DFT results

1. BaSe3 (space group Aea2, orthorhombic): PET-OMAD-S (machine-learned potential) maximum zone-centre phonon frequency ω_max of the modelled cell 251.6 cm-1